DFT results

We ran PBEsol on the cubic yttrium platinum antimonide (110) surface [F-43m] (t_film = 13.8 Å) and found that its work function φ is 3.6 eV.
When the neutral Ti_{Nb} defect in trigonal NbTaTiC3 [P3m1] (supercell of 24 atoms) is calculated with PBEsol, the DOS near EF (about ±0.4 eV) is 0.312 states/eV per atom.